Formula, Symmetry, Case, Theory, Phonon frequency at which cumulative κ_lat reaches 50% of the total [1/cm], Phonon frequency at which cumulative κ_lat reaches 90% of the total [1/cm]
tetragonal ordered Cu₂Cd₀.₅Zn₀.₅SnS₄, "P4̄2m, no. 111", temp. 300 K, r2SCAN meta-GGA, 33, 71